Computed values

Cd$_4$Zn$_2$Se$_3$STe$_2$ [No. 5] / B1WC (remark: doubtful: it includes the strain energy of another functional's geometry) / enthalpy of mixing ΔH$_{mix}$ from the Imm2 end members Cd$_2$ZnS$_2$Te and Cd$_2$ZnSe$_2$Te 1.251 meV atom⁻¹